First-principles data

Within DFT (LDA), orthorhombic AlIn2BAs4 [Amm2] (+2.25% (001) biaxial strain) is found to have a cell volume per atom of 22.7 Å^3/atom.